In4Ga2Se5S, neutral Se vacancy (site 4 of 5) in a sheet, 36-atom cell by HSE06@PBE (remark: doubtful) -> ionisation energy 6.01 eV